Calculated properties

r²SCAN predicts that orthorhombic LaCm3O4Cl4 (Amm2) has an electron mass (along a) of 1.2 m_e, an electron mass (along b) of 2.1 m_e and an electron mass (along c) of 3.4 m_e.